Calculated properties

amorphous Ga-Zn mixed oxide with a molar Ga-to-Zn ratio of 2:1, Ga atom (neighbours O at 1.81, 1.82, 1.82 and 1.85 Å; nearest metal Zn at 3.14 Å), undefected host, quenched structure no. 5 | LAK ΔSCF on r2SCAN geometries (remark: not checked against measurements; a learned potential made the glass) | EB(Ga 2p) − ⟨EB(Ga 2p, defect-free film)⟩ -0.30 eV